DFT results

compound & symmetry & case & theory & remark & total magnetic moment per atom [Bohr magnetons per atom] \\
\hline
Mn$_{4}$Co$_{4}$BiSb$_{3}$ & P-43m, #215 & - & AM05 & - & 1.0 \\
MnSb$_{2}$ (manganese diantimonide) & I4/mcm, #140 & - & PBEsol+SOC & - & 1.0 \\
Ni$_{2}$Co$_{3}$Pd & P-6m2, #187 & -1% biaxial strain in the (11-20) plane & HSE06 & doubtful: the run may have ended in a false, metastable or unconverged electronic or spin state & 1.4 \\
Y$_{2}$RuFeZn & Imm2, #44 & - & TM & - & 0.4 \\
VSiC$_{2}$ & Pmn2$_{1}$, #31 & on the lattice of WSiC2 & LDA & - & 0.0 \\
FeWB$_{4}$ & Immm, #71 & - & r²SCAN & - & 0.6 \\
Sr$_{2}$CrSbO$_{6}$ & C2/m, #12 & - & optPBE-vdW & - & 0.3 \\
CaCrMnP$_{2}$ & I-4m2, #119 & - & HSE06 & doubtful: it relaxed to a cell whose proportions differ from the given one's by over 8% & 1.2 \\
Gd3ScN & Pm-3m & - & GGA-PBEsol & - & 4.5 \\
NaLi2MoF6 & R-3 & +3% uniaxial strain along [0001] & TASK & - & 0.3 \\
TiCoGe & P-62m & +3.6% biaxial strain in the (0001) plane & rVV10 & - & 0.2 \\
HfCo$_{4}$Pt & F-43m, #216 & - & r²SCAN & - & 1.1 \\
FeTaF$_{6}$ & Fm-3m, #225 & +1% uniaxial strain along [001] & r²SCAN & - & 0.4 \\
FeCoGa$_{2}$ & C2/m, #12 & - & PBEsol+SOC & - & 0.1 \\
Mg$_{3}$MnSe$_{2}$Te$_{2}$ & R3m, #160 & - & rSCAN & not the ground state & 0.6 \\
Gd$_{3}$CoSn & Pm-3m, #221 & - & r²SCAN & - & 4.5 \\